First-principles data

r2SCAN+rVV10 predicts that the reaction Ge-Ge + HCl → Ge-Cl + H-Ge of one molecule with one Ge-Ge bond in non-crystalline GeSe (at one 2.5 Å bond picked as typical, with the attacked Ge bonded to 3 Se and 1 Ge, and the leaving Ge to 4 Ge at angles of 82°, 107° and 112° to the bond, before the molecule comes) (remark: a learned potential made the glass) has a Bader charge of the attacked Ge of 0.71 e and a Bader charge of the leaving Ge of 0.08 e.